{"formula": "PO* → O* + P* on Al/Co-terminated CoAl(110)", "xc": "r²SCAN+rVV10//rev-vdW-DF2", "remark": "not checked against measurements; the slab's lower magnetic state isn't used", "ΔE_rxn (species adsorbed separately) [eV]": -0.55}
{"formula": "H-transfer step from adsorbed CHC to the Cu(111) surface, CHC* → C2* + H*", "xc": "r²SCAN+rVV10//rev-vdW-DF2", "remark": "not checked against measurements", "ΔE_rxn (species adsorbed separately) [eV]": 0.42}
{"formula": "Si0.5Ge0.5(100)-(2×1), with one H on each dimer atom", "case": "reaction Ge-H* + GeH4 → Ge-GeH3* + H2, 1.22 nm² cell", "xc": "ωB97M-V//r²SCAN+rVV10", "remark": "not checked against measurements; one random arrangement of the alloy", "reaction energy from the separated reactants to the adsorbed products [eV]": -0.38, "E(separated products) − E(separated reactants) [eV]": -0.36, "by-product desorption energy [eV]": 0.02}
{"formula": "amorphous Si3N4 with F and NH surface densities of 4.3 and 4.3 nm⁻², respectively", "case": "etch step (*N)SiF3 + HF(g) + NH3(g) → *NH + NH3(g) + SiF4(g) (HF breaking the last Si-N back bond, with NH3 as the proton's relay; once the site has reacted with 2 HF), initial d(Si-F) = 1.57, 1.58, 1.58 Å and d(Si-N) = 1.67 Å at the reacting Si, 1.67 Å bond broken, cell area 1.16 nm²", "xc": "RPBE//r²SCAN+rVV10", "remark": "not checked against measurements; its edge-sharing tetrahedra may be unusually reactive; one patch of a glass that a learned potential made; one site of one small amorphous model; the surface is metastable, as it has a lower form", "net energy change from isolated reactants to isolated products [eV]": -0.82, "E(adsorbed products) − E(separated reactants) [eV]": -0.77, "E_des (both gaseous products together) [eV]": -0.05}
{"formula": "reaction RuO(Cp)* → Ru(Cp)* + O* on Ru(10-11)", "xc": "r²SCAN+rVV10//rev-vdW-DF2", "remark": "this method puts whole depositions too far uphill", "ΔE_rxn (species adsorbed separately) [eV]": -0.53}
{"formula": "C2H5 + O → CH3CH + OH reaction with all species adsorbed on Rh(211)", "xc": "r²SCAN+rVV10//rev-vdW-DF2", "remark": "not checked against measurements; the slab's lower magnetic state isn't used", "ΔE_rxn (species adsorbed separately) [eV]": -0.36}
{"formula": "Mo–F bond cleavage in adsorbed MoF, leaving Mo* and F*, on tetragonal MoSi2(112) with Si termination", "xc": "r²SCAN+rVV10//rev-vdW-DF2", "remark": "this method puts whole depositions too far uphill", "ΔE_rxn (species adsorbed separately) [eV]": 0.02}
{"formula": "C–H bond cleavage of C5H6* to C5H5* and H* over Al-terminated Al3Ti(110)", "xc": "optB88-vdW//rev-vdW-DF2", "remark": "not checked against measurements", "ΔE_rxn (species adsorbed separately) [eV]": -0.13}
{"formula": "decomposition of surface-bound CCHCHCHC to surface-bound CHCHC and CHC on silicon-terminated Mo3Si(110)", "xc": "rev-vdW-DF2", "remark": "not checked against measurements", "ΔE_rxn (species adsorbed separately) [eV]": -0.06}
{"formula": "Mo (110), bare", "case": "reaction [O]* + MoO2Cl2 → Cl* + [O]MoO2Cl* at a full inhibitor layer of CF3COOH (bound by CF3COOH → C2OF3* + O* + ½ H2; 3.9 per nm²), simulation cell cross-section 1.54 nm²", "xc": "r²SCAN+rVV10", "remark": "not checked against measurements", "reaction energy from the separated reactants to the adsorbed products [eV]": -0.68, "E(separated products) − E(separated reactants) [eV]": 3.56}
{"formula": "methyl-functionalized amorphous SiO2 (model of SiOCH) with 2.8 Si-CH3/nm² and 1.4 OH/nm²", "case": "reaction O-[C3H9Si]* + SiH2(NEt2)2 → O-SiH2(NEt2)* + [C3H9Si]NEt2 (SiH2(NEt2)2 = bis(diethylamino)silane) at a full inhibitor layer of (dimethylamino)trimethylsilane (bound by SiMe3(NMe2) + H* → SiC3H9* + C2H7N; 0.7 per nm²), simulation cell cross-section 1.45 nm²", "xc": "ωB97M-V//r²SCAN+rVV10", "remark": "not checked against measurements; one patch of a glass that a learned potential made; the slab may have a lower form", "reaction energy from the separated reactants to the adsorbed products [eV]": -0.64, "E(separated products) − E(separated reactants) [eV]": 0.04}
{"formula": "amorphous HfAl2O5", "case": "reaction Al-O + H2O → Al-OH + H-O of one molecule with one Al-O bond, mean over 3 typical bonds", "xc": "PBE0-D3(BJ) on r²SCAN+rVV10 geometries", "remark": "the same calculation in r2SCAN+rVV10 missed its lab check on reaction energies; a learned potential made the glass; the search is unsure in glasses with a metal; many such bonds gave no path; at some sites the attacked bond doesn't fully break; at some sites it includes a lasting rearrangement of the glass", "reaction energy relative to the gas-phase molecule and the pristine glass (negative = exothermic) [eV]": 0.48}
{"formula": "H-transfer step from adsorbed CCHCHCO to the W(110) surface, CCHCHCO* → CCCHCO* + H*", "xc": "RPBE//rev-vdW-DF2", "remark": "not checked against measurements", "ΔE_rxn (species adsorbed separately) [eV]": -0.01}
{"formula": "Si(100)(2×1)-F, one F atop each dimer atom", "case": "etch step (*Si)SiF3 → *SiF + SiF2(g) (SiF2 leaving; once the site has reacted with 2 F2), 1.18 nm^2 surface supercell", "xc": "rev-vdW-DF2//r²SCAN+rVV10", "remark": "r2SCAN+rVV10 missed its lab check on desorption", "ΔE to the separated products [eV]": 1.99, "E_des of the gaseous product [eV]": 0.22}
{"formula": "decomposition of surface-bound CH3CH to surface-bound CH3 and CH on silicon-terminated NiSi2(111)", "xc": "RPBE//rev-vdW-DF2", "remark": "not checked against measurements", "ΔE_rxn (species adsorbed separately) [eV]": -0.12}
{"formula": "surface reaction Mo(OH)N(ads) → MoN(ads) + OH(ads) on Mo/N-terminated β-Mo2N(001)", "xc": "r²SCAN+rVV10//rev-vdW-DF2", "remark": "this method puts whole depositions too far uphill", "ΔE_rxn (species adsorbed separately) [eV]": 1.04}
{"formula": "the reaction Al(CH3CH(CH2)CH3)2(CH2CHCH2)* → Al(CH3CH(CH2)CH3)2* + CH2CHCH2* on Al/Rh-terminated RhAl(110)", "xc": "RPBE//rev-vdW-DF2", "remark": "this method puts whole depositions too far uphill; a bond is so stretched that an adsorbate may be little more than its pieces", "ΔE_rxn (species adsorbed separately) [eV]": -0.22}
{"formula": "H-transfer step from adsorbed CNC(CH3)NC to the Co(0001) surface, CNC(CH3)NC* → CNC(CH2)NC* + H*", "xc": "r²SCAN+rVV10//rev-vdW-DF2", "remark": "not checked against measurements", "ΔE_rxn (species adsorbed separately) [eV]": 0.60}
{"formula": "splitting of CH3NH* into CH3* + NH* on the mixed aluminum/nickel-terminated NiAl(110) surface", "xc": "rev-vdW-DF2", "remark": "not checked against measurements", "ΔE_rxn (species adsorbed separately) [eV]": -0.03}
{"formula": "TiN(111) slab with F adatoms filling all the positions that would continue the N sublattice", "case": "reaction F* + SiMe3(NMe2) → NMe2* + SiMe3F (SiMe3(NMe2) = (dimethylamino)trimethylsilane), simulation cell cross-section 0.93 nm²", "xc": "r²SCAN+rVV10", "remark": "not checked against measurements", "E(separated products) − E(separated reactants) [eV]": 0.67}
{"formula": "fluorinated monoclinic ZrO2(001), with 7.5 bridging F per nm²", "case": "etch step *ZrF2 + HF(g) → *ZrF2-F + H (on 1 O) (HF splitting its H-F bond), 1.07 nm² cell", "xc": "r²SCAN+rVV10", "remark": "not checked against measurements", "reaction energy from the separated reactants to the product [eV]": -1.52}
{"formula": "the reaction Hf(N(CH3)2)(NH2)* + H* → Hf(NH2)* + HN(CH3)2* on Hf/N-terminated HfN(100)", "xc": "rev-vdW-DF2", "remark": "this method puts whole depositions too far uphill; the program warned about an electronic state", "ΔE_rxn (species adsorbed separately) [eV]": 1.75}
{"formula": "*SiClOCH(CH2N(CH3)2)(CH3) dissociation to *dmap + *SiCl on the Ni termination of δ-Ni2Si(100) (unit cell with b < a < c)", "case": "dmap: 1-dimethylamino-2-propoxide", "xc": "rev-vdW-DF2", "remark": "not checked against measurements", "ΔE_rxn (species adsorbed separately) [eV]": 0.42}
{"formula": "amorphous Al2O3 film surface with an areal OH density of 7.2/nm²", "case": "reaction [C2H5O]* + Mo(NtBu)2(NMe2)2 → NMe2* + [C2H5O]Mo(NtBu)2(NMe2) (Mo(NtBu)2(NMe2)2 = bis(tert-butylimido)bis(dimethylamido)molybdenum) at a full inhibitor layer of ethanol (bound by EtOH + OH* → C2H5O* + H2O; 5.4 per nm²), simulation cell cross-section 1.11 nm²", "xc": "optB88-vdW//r²SCAN+rVV10", "remark": "not checked against measurements; in the adsorbed product the ligand only bridges to the surface; one patch of a glass that a learned potential made; the slab has a lower form", "reaction energy from the separated reactants to the adsorbed products [eV]": 0.33}
{"formula": "*AlHI → *AlI + *H on theta-CuAl2(001) (Al-terminated)", "xc": "optB88-vdW//rev-vdW-DF2", "remark": "this method puts whole depositions too far uphill", "ΔE_rxn (species adsorbed separately) [eV]": 0.17}
{"formula": "HfSiO4 in non-crystalline form", "case": "reaction Hf-O + H2O → Hf-OH + H-O of one molecule with one Hf-O bond, one bond selected for low ETS, r = 2.1 Å, CN(attacked Hf) = 5 O, CN(leaving O) = 3 Hf, θ(Hf–O–Hf) = 97° and 108° relative to the bond", "xc": "r²SCAN on r²SCAN+rVV10 geometries", "remark": "the same calculation in r2SCAN+rVV10 missed its lab check on reaction energies; a learned potential made the glass; the search is unsure in glasses with a metal; the attacked bond doesn't fully break", "reaction energy relative to the gas-phase molecule and the pristine glass (negative = exothermic) [eV]": -0.65}
{"formula": "reaction Ta(N(CH3)2)3(NH3)* → Ta(N(CH3)2)3(NH2)* + H* on N-terminated ε-TaN(10-11)", "xc": "optB88-vdW//rev-vdW-DF2", "remark": "this method puts whole depositions too far uphill", "ΔE_rxn (species adsorbed separately) [eV]": -1.71}
{"formula": "H-covered Si0.75Ge0.25(001)-2×1", "case": "reaction H* + H* → H2(g) (recombinative desorption) at the two atoms of one dimer (Si-H and Si-H), periodic surface cell, 2.41 nm²", "xc": "rev-vdW-DF2//r²SCAN+rVV10", "remark": "not checked against measurements; one random arrangement of the alloy", "reaction energy including product desorption [eV]": 1.91, "energy of reaction to the adsorbed products (desorption not included) [eV]": 1.86, "product desorption energy [eV]": 0.05}
{"formula": "amorphous TiO2 with 4.1 OH per nm²", "case": "reaction [C4H9S]* + MoO2Cl2 → Cl* + [C4H9S]MoO2Cl at a full inhibitor layer of butanethiol (bound by BuSH + OH* → C4H9S* + H2O; 2.7 per nm²), 1.46 nm² cell", "xc": "HSE06-D3(BJ)//r²SCAN+rVV10", "remark": "not checked against measurements; one patch of a glass that a learned potential made", "E(separated products) − E(separated reactants) [eV]": 0.21}
{"formula": "the reaction N(CH3)3* → CH3N(CH2)CH3* + H* on Al/Sc-terminated Al3Sc(111)", "xc": "r²SCAN+rVV10//rev-vdW-DF2", "remark": "not checked against measurements", "ΔE_rxn (species adsorbed separately) [eV]": -0.04}
{"formula": "the reaction Al(Me-amd)(CH3)2* → Al(CH3)2* + Me-amd* on Al-terminated RuAl(100)", "case": "Me-amd: N,N'-dimethylacetamidinate", "xc": "r²SCAN+rVV10//rev-vdW-DF2", "remark": "this method puts whole depositions too far uphill", "ΔE_rxn (species adsorbed separately) [eV]": 0.20}
{"formula": "otherwise hydrogen-terminated 4H-SiC(0001) surface with steps one bilayer high", "case": "reaction Cl* + H* → HCl(g) (recombinative desorption) at an atom of a step's edge and the lower terrace's nearest (C-Cl and Si-H), periodic surface cell, 2.62 nm²", "xc": "rev-vdW-DF2//r²SCAN+rVV10", "remark": "not checked against measurements", "reaction energy including product desorption [eV]": 2.53, "energy of reaction to the adsorbed products (desorption not included) [eV]": 2.33, "product desorption energy [eV]": 0.19}